Computed values

Compound & Case & Method & Remark & Result \\
\hline
clean molybdenum (110) surface & reaction Hthd → C11H19O2* + H* (by C-H scission; Hthd = 2,2,6,6-tetramethyl-3,5-heptanedione (enol)), surface cell area 1.54 nm² & rev-vdW-DF2//r2SCAN+rVV10 & not checked against measurements & ΔE, separated reactants → adsorbed products, annealed surface -2.94 eV \\
amorphous InGaZnO4 (cooled at 270 K/ps) & Zn atom (bonded to 4 O at 1.91 to 1.95 Å), defect-free, quenched sample 3 & r2SCAN & such values missed their lab check; a learned potential made the glass & nuclear quadrupole coupling constant C_Q of ⁶⁷Zn 13.0 MHz; asymmetry η$_{Q}$ of the quadrupole coupling tensor 0.45 \\
Ru_5/graphene & no reaction with the surface & rev-vdW-DF2 & the same calculation in r2SCAN+rVV10 missed its lab check; the program warned about an electronic state & energy of the heaped or upright form less the flat-lying form -1.55 eV \\
rutile TiO2 with 2 Sc for Ti and 1 O vacancy in 8 formula units & lowest arrangement found, (001) film at -2% biaxial strain, space group Imm2, the ideal rutile cell's axes a ≤ b, single domain at 0 K and fixed strain & LDA & the same calculation in r2SCAN+rVV10 missed its lab check; undoped rutile TiO2 comes out much too soft & smallest eigenvalue of the static dielectric tensor 25.0; second-largest principal static dielectric constant 41.2; max. principal static k-value 46.7 \\
the reaction SiClN(CH3)2* → SiN(CH3)2* + Cl* on Si-terminated TiSi(210) (axes b < c < a) & - & RPBE//rev-vdW-DF2 & not checked against measurements & energy of reaction with all species adsorbed separately 0.06 eV \\
OH-terminated α-cristobalite SiO$_{2}$(101) (4.9 single silanols/nm²) & etch step (*NH)3SiF + HF(g) + H2O(g) → (*NH)2SiF2 + *NH2 + H2O(g) (HF breaking the Si-N back bond, with H2O as the proton's relay; NH in place of three of the site's O neighbours), 1.63 nm² supercell & ωB97M-V//r2SCAN+rVV10 & not checked against measurements & pre-reaction coadsorption energy of both molecules, negative when bound -1.19 eV; reaction energy ΔE = E(separated products) − E(separated reactants), best site found -0.67 eV; energy of the adsorbed products relative to the separated reactants, before desorption -1.04 eV \\
gas-phase ion-pair formation e⁻ + Rh(Me-amd)(CO) → Rh(Me-amd)⁻ + CO⁺ + e⁻ & Me-amd: N,N'-dimethylacetamidinato & r2SCAN-D4//ωB97X-D3(BJ) & not checked against measurements; a ground state's spin is unsure & E$_{th}$ (thermochemical, 0 K) 16.18 eV \\
a-Si$_{2}$N$_{2}$O with NH$_{2}$, OH and NH surface densities of 1.7, 3.4 and 3.4 nm⁻² & reaction O-H* + Ru(tmm)(CO)3 → O-Ru(CO)3(tmm·H)* (Ru(tmm)(CO)3 = tricarbonyl(trimethylenemethane)ruthenium), surface cell area 1.18 nm² & HSE06-D3(BJ)//r2SCAN+rVV10 & r2SCAN+rVV10 missed its lab check on barriers; its edge-sharing tetrahedra may be unusually reactive; one patch of a glass that a learned potential made; the slab has a lower form & activation energy from the adsorbed state 1.14 eV; TS energy relative to separated reactants 0.35 eV \\
a-HfO$_{2}$ slab with 6.7 surface OH per nm² & (cyclopentadienyl)tris(dimethylamido)hafnium adsorbed on a full inhibitor layer of pyrrole (bound by pyrrole + OH* → C4H4N* + H2O; 3.3 per nm²), 10 Pa gas pressure, 1.19 nm² cell & transition-state theory on ωB97M-V//r2SCAN+rVV10 & not checked against measurements; one patch of a glass that a learned potential made; with estimated vibrations & log₁₀ of the equilibrium fractional surface coverage of the undissociated molecule at 250 °C, reactions excluded -4.8 \\
Si(111) with every top Si atom bearing a single F & etch step (*Si)2SiF2 + HF(g) → (*Si)SiF3 + *SiH (HF breaking the Si-Si back bond; once the site has reacted with 1 F2), 1.15 nm² supercell & HSE06-D3(BJ)//r2SCAN+rVV10 with a CCSD(T) cluster correction & not checked against measurements; an adsorbed atom starts beneath the surface; other bonds change too & reaction energy from the separated reactants to the product -1.16 eV \\
(OH + H)/AlN(10$\bar{1}$0) (one Al-OH bond per top Al, one N-H bond per top N) & Cl atom (bonded to Hf; one of 4 alike) of intact adsorbed HfCl4, at a coverage of 1.08/nm² & r2SCAN on r2SCAN+rVV10 geometries & the surface is metastable, as it has a lower form & ground-state q$_{Bader}$(Cl) -0.62 e; final-state Bader charge of Cl, including the core-hole charge 0.10 e; extra electrons in the adsorbate's Bader volumes with the core hole relative to the ground state (overestimate of charge transfer) 0.13; range of initial-state Cl 2p3/2 core-level shifts among like atoms (max − min) 0.16 eV \\
W-on-In substitutional defect near the amorphous Al$_{2}$O$_{3}$/amorphous In$_{3}$GaZn$_{2}$O$_{8}$ heterointerface & at a depth of 2.5 Å in amorphous In$_{3}$GaZn$_{2}$O$_{8}$ from interface 1 & r2SCAN & one site in one model; shallow levels aren't counted & stable defect charge from VBM to CBM of amorphous In$_{3}$GaZn$_{2}$O$_{8}$ 3 e \\